Simulation summary

At the HSE06 + spin-orbit coupling level, monoclinic AgCdAlTe3 (silver cadmium aluminum telluride) (space group #8) shows a undoped conductivity over relaxation time (600 K) of 2.3e-05 ×10¹⁸ per Ω m s and a undoped conductivity over relaxation time (900 K) of 0.0024 ×10¹⁸ per Ω m s. According to r2SCAN + spin-orbit coupling, monoclinic Y4N2Te2S (space group #12) (remark: The undoped crystal's own electrons and holes change the coefficient by 10 μV/K or more up to 10¹⁸ per cm³ at 900 K, and the second set's often at heavier doping and lower temperature too. Those values hang on the gap, and on giving electrons and holes the same relaxation time. r2SCAN usually makes a gap too narrow. HSE06 gives these bands a gap of 1.51 eV) has a undoped conductivity over relaxation time (best conducting, 600 K) of 0.00039 ×10¹⁸ per Ω m s, a undoped conductivity over relaxation time (best conducting, 900 K) of 0.024 ×10¹⁸ per Ω m s, a undoped conductivity over relaxation time (second, 600 K) of 8.6e-05 ×10¹⁸ per Ω m s, a undoped conductivity over relaxation time (second, 900 K) of 0.0046 ×10¹⁸ per Ω m s, a undoped conductivity over relaxation time (third, 600 K) of 2.4e-05 ×10¹⁸ per Ω m s and a undoped conductivity over relaxation time (third, 900 K) of 0.0022 ×10¹⁸ per Ω m s. At the r2SCAN + spin-orbit coupling level, orthorhombic K2CuVS4 (potassium copper vanadium sulfide) (space group #70) (remark: The undoped crystal's own electrons and holes change the coefficient by 10 μV/K or more up to 10¹⁸ per cm³ at 900 K, and the second set's often at heavier doping and lower temperature too. Those values hang on the gap, and on giving electrons and holes the same relaxation time. r2SCAN usually makes a gap too narrow. HSE06 gives these bands a gap of 2.29 eV) shows a undoped conductivity over relaxation time (a, 900 K) of 0.0045 ×10¹⁸ per Ω m s, a undoped conductivity over relaxation time (b, 900 K) of 0.0013 ×10¹⁸ per Ω m s and a undoped conductivity over relaxation time (c, 900 K) of 0.00021 ×10¹⁸ per Ω m s. According to r2SCAN + spin-orbit coupling, tetragonal BaAg2GeS4 (space group #121) has a undoped conductivity over relaxation time (600 K) of 0.00011 ×10¹⁸ per Ω m s and a undoped conductivity over relaxation time (900 K) of 0.0059 ×10¹⁸ per Ω m s.